## gaseous Hf(OMe)4, name: tetramethoxohafnium
ωB97X-D3(BJ) results
Hirshfeld charge on the Hf atom: 0.88 e
Hirshfeld charge on each methoxo ligand: -0.22 e

## zb-Al$_{0.67}$Sc$_{0.33}$N with 6.25% of the cations replaced by Mg and 2.08% of the N sites left vacant for charge compensation, stress-free, one quasi-random Al29Sc16Mg3N47 cell
r2SCAN+rVV10 results
effective coordination number of N: 3.8
mean bond length of N: 1.952 Å

## InGaZnO$_{4}$ (amorphous), O atom (bonded to 1 In and 2 Ga at 1.83 to 2.12 Å), defect-free, quenched sample 3
HSE06 on r2SCAN geometries results
remark: such values missed their lab check; a learned potential made the glass
quadrupole coupling C_Q of ¹⁷O: 6.07 MHz

## amorphous SiO2 with 4.1 OH per nm², reaction O-H* + Zr(NMe2)4 → O-Zr(NMe2)3* + HNMe2 (Zr(NMe2)4 = tetrakis(dimethylamido)zirconium) at a full inhibitor layer of acetic acid (bound by AcOH + OH* → C2H3O2* + H2O; 3.4 per nm²), less one molecule per cell,, 1.45 nm² cell, gas at 10 Pa
transition-state theory on HSE06-D3(BJ)//r2SCAN+rVV10 results
remark: not checked against measurements; from a constrained structure, not a true saddle; one patch of a glass that a learned potential made; the slab has a lower form; with estimated vibrations
Arrhenius activation energy of the reaction from the adsorbed state (250 °C): 0.04 eV
log10 of the rate constant of the reaction from the adsorbed state in s⁻¹ (250 °C): 12.7
log10 of the reverse rate constant in s⁻¹ (250 °C): 0.0
log10 of the reaction probability per collision (250 °C): -1.8